Simulation summary

## polar Pca2₁ phase of Hf0.5Zr0.5O2 with 6.25 cat.% Sn, +2% biaxially strained (001) film, disorder represented by a single Hf15Zr15Sn2O64 SQS, concerted polarization flip, polar and spacer layers exchanging roles
r²SCAN+rVV10 results
volume per cation site (at the transition state): 34.71 Å³
calculated band gap (at the transition state): 4.5 eV

## wurtzite AlN with Zn on 25% of the cation sites and Ge on 25% of the cation sites, stress-free, one quasi-random Al24Zn12Ge12N48 cell, lowest unconstrained path found for polarization reversal in 48 formula units
r²SCAN+rVV10 results
volume per cation site (at the transition state): 22.15 Å³
c/a ratio (at the transition state): 1.626
calculated band gap (at the transition state): 1.8 eV

## ZrO2:N,Cl in the polar Pca21 orthorhombic phase, 3.12% N and 3.12% Cl anion-site substitution, Zr32O60N2Cl2 cell relaxed to zero stress, spatially uniform P reversal passing through the tetragonal configuration
r²SCAN+rVV10 results
volume per cation site (at the transition state): 34.70 Å³
calculated band gap (at the transition state): 4.0 eV

## antipolar orthorhombic HfO2 (space group Pbca) in which gadolinium substitutes for 6.25% of the cations and fluorine for 3.12% of the anions, unstressed, disorder represented by a single Hf30Gd2O62F2 quasirandom cell
r²SCAN+rVV10 results
volume per cation site: 33.38 Å³

## Al,V co-doped antipolar orthorhombic Pbca HfO2 with 3.12% Al and 3.12% V on the cation sites, unstressed, disorder represented by a single Hf30AlVO64 quasirandom cell
r²SCAN+rVV10 results
volume per cation site: 32.48 Å³

## GaN:Be,Si (4.17 and 4.17 cat%, respectively), layered hexagonal structure with the layers fixed flat, unstressed, disorder represented by a single Ga44Be2Si2N48 quasirandom cell
r²SCAN+rVV10 results
volume per cation site: 21.80 Å³
c/a ratio: 1.443

## vacancy-compensated Zn-doped Pca2₁ Hf0.5Zr0.5O2, Zn on 3.12% of cation sites and vacancies on 1.56% of O sites, on a (111) polar-phase template at +2% epitaxial strain, in its own energetically favored orientation, one Zr16Hf15ZnO63 quasirandom configuration
r²SCAN+rVV10 results
volume per cation site: 34.32 Å³
mean in-plane stress (positive if tensile): 6.7 GPa

## cation-deficient wurtzite ZnO with 4.17% of cation sites vacant to compensate Y on 8.33% of cation sites, σ = 0, Zn42Y4O48 SQS (one configuration), homogeneous P reversal, wurtzite → h-BN-like → inverted wurtzite
r²SCAN+rVV10 results
volume per cation site (at the transition state): 23.04 Å³
c/a ratio (at the transition state): 1.297
calculated band gap (at the transition state): 1.4 eV